## Sr(OH)Cl·4H2O in P-1
r2SCAN+rVV10 results
average Bader volume of Sr: 16.4 Å³
average Bader volume of O: 16.3 Å³
average Bader volume of H: 2.1 Å³
average Bader volume of Cl: 33.7 Å³

## Ca2HfTiP4 in P2/m
r2SCAN results
g(EF): 0.15 per eV per atom

## CaMg2SbN in P4/mmm
r2SCAN results
elastic shear modulus: 61.7 GPa
Young's modulus of elasticity: 146 GPa
transverse contraction ratio: 0.18
mass density: 4.02 g/cc
B: 75.3 GPa
AU: 0.44

## MgGeIrO6 in P-31c
r2SCAN results
ΔEf: -1.56 eV/atom

## Sc2HfGe2 in P4/mbm
r2SCAN results
4p orbital population per Ge atom (occupied states): 3.2
band center ε_4p − EF of occupied Ge states: -2.58 eV

## NbCr2Ni9 in P4/mmm
r2SCAN results
g(EF): 0.55 per eV per atom

## CaAu4Zn2 in I4/mmm
r2SCAN results
elastic constant C11: 138 GPa
elastic constant C12: 104 GPa
elastic constant C13: 71.6 GPa
elastic constant C33: 189 GPa
elastic constant C44: 12.3 GPa
elastic constant C66: 19.6 GPa

## AgFeF5 in C2/c
r2SCAN+U shifted to the HSE06 gap results
589 nm refractive index for polarization 42° off the c-axis: 1.56
principal refractive index at 589 nm (16° from a): 1.77
refractive index along the b axis at 589 nm: 1.97

## Y2Ni3Al9 in Cmcm
r2SCAN results
imaginary part of the dielectric constant due to interband transitions at 3 eV: 23
imaginary part of the dielectric constant due to interband transitions at 5 eV: 8.9

## Ca3LaGe2 in Pmc21
r2SCAN results
elastic constant C11: 71.8 GPa
elastic constant C12: 29.2 GPa
elastic constant C13: 26.9 GPa
elastic constant C22: 69.6 GPa
elastic constant C23: 27.3 GPa
elastic constant C33: 71.7 GPa

## V6Mo5Co in Immm
r2SCAN results
net magnetization: 0.031 T
degree of spin polarisation at the Fermi energy: 3 %

## HfNbMo4 in Cmmm
r2SCAN results
g(EF): 0.48 per eV per atom

## LiBiCu2F8 in I422
r2SCAN results
V/N: 12.2 Å3/atom

## V15Au in Pmmm
r2SCAN results
⟨q_Bader⟩(V): 0.14 e
⟨q_Bader⟩(Au): -2.06 e

## Ag3PtI2Cl6 in C2/m
r2SCAN+rVV10 results
DOS at EF with SOC: 0.55 per eV per atom

## Ca4Ir6O19 in I23
r2SCAN results
Ca 3d partial density of states at the Fermi level per eV per Ca atom: 0.021
Ir 5d partial density of states at the Fermi level per eV per Ir atom: 0.51
O 2p partial density of states at the Fermi level per eV per O atom: 0.12